Simulation summary

Task: estimate the r2SCAN+rVV10 result for a surface Si atom (bonded to Si and 4 Ti, and to B of the adsorbate; 0.2 Å below the adsorbate-free surface's top heavy atom) beside intact adsorbed BMe3 on bare, unpassivated (001) surface of the C54 polymorph of TiSi2 (coverage 0.64 per nm²) (remark: the thin slab distorts; the surface is metastable, as it has a lower form; a bond of the surface opens).
Answer: Si–Si bond length 2.37 angstrom, length of the shortest silicon–titanium bond 2.52 angstrom, Si-Ti bond length (max) 2.80 angstrom and Si–B(ads) bond length 2.15 angstrom